{"formula": "CaO6Sc4", "sg": "#63", "xc": "Meep, on r²SCAN", "contrast of the mask's dense lines [%]": 99.9, "mask's difference in best focus between two pitches [nm]": 13.3}
{"formula": "Ga2LaRh", "sg": "#63", "xc": "Meep, on r²SCAN", "contrast of the mask's dense lines [%]": 94.2, "mask's difference in best focus between two pitches [nm]": 10.1}
{"formula": "Co2FeMn", "sg": "#225", "xc": "Meep, on r²SCAN", "contrast of the mask's dense lines [%]": 93.1, "mask's difference in best focus between two pitches [nm]": 14.6}
{"formula": "Ti2SiAsTe2", "sg": "P-4m2", "xc": "Meep, on r²SCAN+rVV10", "contrast of the mask's dense lines [%]": 94.0, "mask's difference in best focus between two pitches [nm]": 7.9}
{"formula": "O13Sr2Ti6", "sg": "#12", "xc": "Meep, on r²SCAN with the gap of HSE06", "contrast of the mask's dense lines [%]": 99.9, "mask's difference in best focus between two pitches [nm]": 9.6}
{"formula": "T′-lanthanum cuprate", "sg": "#139", "xc": "Meep, on r²SCAN", "contrast of the mask's dense lines [%]": 100, "mask's difference in best focus between two pitches [nm]": 14.4}
{"formula": "AgMgZr", "sg": "#129", "xc": "Meep, on r²SCAN", "contrast of the mask's dense lines [%]": 93.8, "mask's difference in best focus between two pitches [nm]": 12.5}
{"formula": "AuInY", "sg": "#189", "xc": "Meep, on r²SCAN", "contrast of the mask's dense lines [%]": 94.6, "mask's difference in best focus between two pitches [nm]": 9.3}
{"formula": "bcc terbium", "xc": "Meep, on r²SCAN", "contrast of the mask's dense lines [%]": 94.9, "mask's difference in best focus between two pitches [nm]": 11.9}
{"formula": "BiLaSr", "sg": "#139", "xc": "Meep, on r²SCAN+rVV10", "contrast of the mask's dense lines [%]": 93.8, "mask's difference in best focus between two pitches [nm]": 12.8}
{"formula": "Co4Fe3Ge", "sg": "#123", "xc": "Meep, on r²SCAN", "contrast of the mask's dense lines [%]": 96.3, "mask's difference in best focus between two pitches [nm]": 5.9}
{"formula": "PrPdSn", "sg": "Pnma", "xc": "Meep, on r²SCAN", "contrast of the mask's dense lines [%]": 94.6, "mask's difference in best focus between two pitches [nm]": 8.5}
{"formula": "Hf4ZrN6", "sg": "C2/m", "xc": "Meep, on r²SCAN", "contrast of the mask's dense lines [%]": 99.8, "mask's difference in best focus between two pitches [nm]": 12.9}
{"formula": "Ni4Pa3Si4", "sg": "#71", "xc": "Meep, on r²SCAN", "contrast of the mask's dense lines [%]": 96.3, "mask's difference in best focus between two pitches [nm]": 5.4}
{"formula": "LaPdSb", "sg": "#194", "xc": "Meep, on r²SCAN+rVV10", "contrast of the mask's dense lines [%]": 94.9, "mask's difference in best focus between two pitches [nm]": 7.7}
{"formula": "zincblende boron antimonide", "xc": "Meep, on r²SCAN with the gap of HSE06", "contrast of the mask's dense lines [%]": 92.3, "mask's difference in best focus between two pitches [nm]": 6.5}
{"formula": "Sc4ZnS2", "sg": "I4/mmm", "xc": "Meep, on r²SCAN", "contrast of the mask's dense lines [%]": 96.0, "mask's difference in best focus between two pitches [nm]": 7.4}
{"formula": "MgNi2O5", "sg": "#63", "xc": "Meep, on r²SCAN", "contrast of the mask's dense lines [%]": 99.7, "mask's difference in best focus between two pitches [nm]": 10.2}
{"formula": "scandium monocarbide", "sg": "#62", "xc": "Meep, on r²SCAN", "contrast of the mask's dense lines [%]": 97.0, "mask's difference in best focus between two pitches [nm]": 5.6}
{"formula": "B2Nb2Ru5Si", "sg": "#127", "xc": "Meep, on r²SCAN", "contrast of the mask's dense lines [%]": 93.8, "mask's difference in best focus between two pitches [nm]": 7.0}
{"formula": "Al3Mg2Zn", "sg": "#166", "xc": "Meep, on r²SCAN", "contrast of the mask's dense lines [%]": 94.8, "mask's difference in best focus between two pitches [nm]": 20.2}
{"formula": "InSn2Sb", "sg": "I-42d", "xc": "Meep, on r²SCAN+rVV10", "contrast of the mask's dense lines [%]": 92.8, "mask's difference in best focus between two pitches [nm]": 16.5}
{"formula": "Au3BaGa4", "sg": "#123", "xc": "Meep, on r²SCAN", "contrast of the mask's dense lines [%]": 94.4, "mask's difference in best focus between two pitches [nm]": 13.1}
{"formula": "γ-gallium", "xc": "Meep, on r²SCAN", "contrast of the mask's dense lines [%]": 93.8, "mask's difference in best focus between two pitches [nm]": 19.3}